Calculated properties

monoclinic Pd5S2 (001) surface in #15, 5.3 Å film by HSE → calculated E_gap 0.00 eV
Cs4RuO4 in I4/m by HSE (remark: not the ground state) → calculated E_gap 1.98 eV
trigonal Cl6CsHgTl in #149 by N12-SX → calculated E_gap 3.22 eV
ZrTaCo3Ni in R3m by r²SCAN → calculated E_gap 0.00 eV
orthorhombic BiPt2Sn (001) surface in #59, 14.8 Å film by r²SCAN → calculated E_gap 0.00 eV
tetragonal NiRh in #141 by HSEsol → calculated E_gap 0.00 eV
monoclinic Mg2S3TeZn2 (010) surface in #8, 6.0 Å film by HSE12 → calculated E_gap 3.66 eV
cubic AuW (110) surface in #221, 4.5 Å film by optB88-vdW → calculated E_gap 0.00 eV
monoclinic BiCuS3Sr in #11 by HSE → calculated E_gap 1.91 eV
tetragonal MoNi2 (001) surface in #139, 5.4 Å film by r2SCAN+rVV10 → calculated E_gap 0.00 eV
Mg2CuAl in P63/mmc, (11-20) surface, 10.9 Å film by HSE → calculated E_gap 0.00 eV
tetragonal AgHfZr (110) surface in #123, 4.5 Å film by r2SCAN+SOC → calculated E_gap 0.00 eV
hexagonal Ir3La2Ru (10-10) surface in #194, 14.1 Å film by HSE → calculated E_gap 0.00 eV
Na6MgSn2 in C2/m, (001) surface, 9.2 Å film by LDA → calculated E_gap 0.00 eV
C11b PdTi2 (101) surface, 14.7 Å film by AM05 → calculated E_gap 0.00 eV
orthorhombic ordered InP0.25As0.75 in #31 by r²SCAN → calculated E_gap 0.25 eV
monoclinic AlAs3BGa in #6 by TPSS → calculated E_gap 0.58 eV
orthorhombic ZnSiO3 (zinc metasilicate) in #38 by sX-LDA → calculated E_gap 4.83 eV
Tl5In3Zr2Te8 in P1 by HSE → calculated E_gap 0.62 eV
rhombohedral Hg3Se2Te2Zn (11-20) surface in #160, 8.8 Å film by r²SCAN → calculated E_gap 1.12 eV
Mg4Sn3 in Immm by HSEsol → calculated E_gap 0.00 eV
monoclinic AuNiSn3 (100) surface in #14, 13.1 Å film by HISS → calculated E_gap 0.00 eV
Ti4IrAu in P4/mmm by PBEsol+DMFT → calculated E_gap 0.00 eV
rhombohedral AlLuMgO4 (11-20) surface in #160, 6.7 Å film by HISS → calculated E_gap 5.68 eV